Computed values

At the rev-vdW-DF2 level, Hf3TeS5 in P31m shows an average volume per atom of 23.9 Å³/atom. According to HSE06 hybrid DFT, trigonal Ca2S3Y in P-3m1 has a lowest optical phonon frequency at Γ (imaginary shown as negative) of 119.8 cm^-1. According to HSE06 hybrid DFT, LuGa2Al2 in I4/mmm (+2% biaxial strain in the (001) plane, other dimensions held) has a computed electronic band gap of 0.00 eV. According to r2SCAN meta-GGA, perovskite KNiF3 in Pm-3m has a ΔE_f of -2.66 eV atom⁻¹. According to PET-OMat-S (machine-learned potential), an atomically thin sheet of S2W (biaxial in-plane strain ε = -0.5%) (remark: without LO-TO splitting) has a maximum zone-center phonon frequency (no LO-TO splitting) of 428 cm^-1. According to PET-MAD-S 1.6 (machine-learned potential), Ti3NbC2N2 in R-3m (at 12 GPa) has an average volume per atom of 9.7 Å³/atom. According to HISS, tetragonal PdSc5Zn4 in P4/mmm has an electronic DOS in a window of about ±0.2 eV centered on the Fermi energy of 0.498 states/eV per atom. At the SG4 level, triclinic BaLi2S3SeSi in P1 shows a ΔE_f of -1.32 eV atom⁻¹. At the DFT-LDA level, orthorhombic Be8HfNb3 in Fmmm shows an electronic DOS in a window of about ±0.4 eV centered on the Fermi energy of 0.427 states/eV per atom. At the PET-OMat-S (machine-learned potential) level, NiRuCu6 in P4/mmm shows an average volume per atom of 12.0 Å³/atom. According to PET-OMAD-S (machine-learned potential), orthorhombic MgN5Zr4 in Immm (+3% equibiaxial strain in (001)) has a strain energy E_s of 29.37 meV atom⁻¹ and an average in-plane stress (σ_xx + σ_yy)/2 (tensile > 0) of 12.98 GPa. At the HSE06 hybrid DFT level, orthorhombic GaNiPdSiSr in Pma2 shows a computed electronic band gap of 0.00 eV. At the r2SCAN meta-GGA level, La2HfRh4Sn3 in P-4m2 shows a mass density of 9.328 g/cm³, an average nearest-neighbor distance of 2.790 Å, an a-axis length of 4.418 Å, a cell length c of 11.16 Å and a mean first-shell distance at the Sn site of 2.644 Å. At the HSE06 hybrid DFT level, hexagonal GaPtU in P-62m shows an average volume per atom of 19.8 Å³/atom. According to DFT (PBEsol), cubic Au4HfZn in F-43m has a lowest optical phonon frequency at Γ (imaginary shown as negative) of -70.62 cm^-1. According to DFT (PBEsol), AgBiSiSe4 in C2 (C2 order) (remark: doubtful: the cells may differ in a second way, such as a distortion that only some of them made, so their differences needn't come from the stated change) has a computed electronic band gap of 1.11 eV.